MgZn<sub>2</sub>O<sub>3</sub> (Imm2) by rigid-ion Morse (force field) => relative energy taking the Cm atomic ordering with 39% unlike-species pairs as zero -0.321 meV atom⁻¹
Cd<sub>3</sub>SeTe<sub>2</sub> (Cm), Cm ordered phase, 44% dissimilar pairs by PBEsol => relative energy taking the Cm atomic ordering with 39% unlike-species pairs as zero 3.162 meV atom⁻¹
In<sub>2</sub>SeS (Cm), Cm ordered phase, 67% dissimilar pairs by PBE+D3(BJ) => relative energy taking the Cm atomic ordering with 39% unlike-species pairs as zero -1.601 meV atom⁻¹
GaAl<sub>2</sub>As<sub>3</sub> (Cm), Cm ordered phase, 44% dissimilar pairs by r2SCAN+D3(BJ) (remark: doubtful: it includes the strain energy of another functional's geometry) => relative energy taking the Cm atomic ordering with 39% unlike-species pairs as zero 0.207 meV atom⁻¹